We ran N12 on CsO₄TaTl₂ (No. 8) and found that its directionally averaged hole effective mass (harmonic mean) is 1.712 mₑ.
We ran TASK on BeCd₂Se₃ (No. 9) and found that its directionally averaged hole effective mass (harmonic mean) is 0.543 mₑ.
We ran DFT (PBEsol) on AlNbO4 (F-43m) (remark: doubtful) and found that its directionally averaged hole effective mass (harmonic mean) is 2.331 mₑ.
We ran revTPSS on half-Heusler BiFeNb and found that its directionally averaged hole effective mass (harmonic mean) is 0.945 mₑ.
We ran DFT (PBEsol) on Br₅PRb₂ (No. 107) (remark: doubtful) and found that its directionally averaged hole effective mass (harmonic mean) is 1.674 mₑ.
We ran DFT (PBEsol) on titanium orthosilicate (TiSiO₄) (No. 82) (remark: doubtful) and found that its directionally averaged hole effective mass (harmonic mean) is 1.633 mₑ.
We ran rVV10 on Cl₄LiSc (No. 10) (remark: doubtful) and found that its directionally averaged hole effective mass (harmonic mean) is 1.464 mₑ.
When RbGaBr6 (P1) is calculated with DFT (r2SCAN) (remark: doubtful), the directionally averaged hole effective mass (harmonic mean) is 3.290 mₑ.
We ran SCAN+rVV10 on Ba4H4ICl3 (I4mm) and found that its directionally averaged hole effective mass (harmonic mean) is 1.077 mₑ.
When Hf₂N₂Se (No. 71) is calculated with MVS, the directionally averaged hole effective mass (harmonic mean) is 0.556 mₑ.
When BaHfO₆Sc₂ (No. 146) is calculated with OFR2 (remark: doubtful), the directionally averaged hole effective mass (harmonic mean) is 3.082 mₑ.
We ran LMBJ on barium indate (Ba₂In₂O₅) (No. 14) (remark: doubtful) and found that its directionally averaged hole effective mass (harmonic mean) is 5.138 mₑ.
When BaPbSe₂ (No. 194) is calculated with DFT (r2SCAN), the directionally averaged hole effective mass (harmonic mean) is 0.577 mₑ.
We ran hybrid DFT (HSE06) on BrClH₂K₄ (No. 10) (remark: doubtful) and found that its directionally averaged hole effective mass (harmonic mean) is 3.503 mₑ.
We ran rev-vdW-DF2 on half-Heusler GeIrTa and found that its directionally averaged hole effective mass (harmonic mean) is 0.656 mₑ.
When SSe₂Sn₂Te (No. 8) is calculated with r²SCAN+rVV10 (remark: doubtful), the directionally averaged hole effective mass (harmonic mean) is 0.582 mₑ.
We ran r²SCAN+D3(BJ) on antimony phosphate (SbPO₄) (No. 63) (remark: doubtful) and found that its directionally averaged hole effective mass (harmonic mean) is 0.656 mₑ.
When NaRbS (No. 131) is calculated with MN15-L, the directionally averaged hole effective mass (harmonic mean) is 2.612 mₑ.
When AgGa₄InS₄Se₄ (No. 111) is calculated with DFT (PBEsol), the directionally averaged hole effective mass (harmonic mean) is 0.746 mₑ, the Voigt–Reuss–Hill shear modulus is 18.58 GPa, the Young's modulus E in the Hill approximation is 48.19 GPa, the stiffness matrix element C11 is 63.46 GPa, the stiffness matrix element C12 is 45.88 GPa and the stiffness matrix element C13 is 26.10 GPa.
We ran mTASK on BiNa₂Se₃TeY (No. 6) and found that its directionally averaged hole effective mass (harmonic mean) is 0.871 mₑ.
When K₂O₆WZr (No. 225) is calculated with DFT (r2SCAN) (remark: doubtful), the directionally averaged hole effective mass (harmonic mean) is 1.565 mₑ.
We ran DFT-LDA on Bi₃O₂S₄Y (No. 8) and found that its directionally averaged hole effective mass (harmonic mean) is 0.699 mₑ.
We ran DFT (r2SCAN) on AlCu₂InTe₄ (No. 82) and found that its directionally averaged hole effective mass (harmonic mean) is 0.227 mₑ.
When GaGe₂P (No. 122) is calculated with DFT (PBEsol), the directionally averaged hole effective mass (harmonic mean) is 0.076 mₑ, the Voigt–Reuss–Hill shear modulus is 46.26 GPa, the Young's modulus E in the Hill approximation is 113.5 GPa, the stiffness matrix element C11 is 113.8 GPa and the stiffness matrix element C12 is 48.36 GPa.